crystal & symmetry & system & theory & remark & total spin moment m$_{s}$ of the cell [μB] \\
\hline
TiWCN & No. 156 & substitutional zirconium on the titanium site, with 25% zirconium & r2SCAN & doubtful & 3.833 \\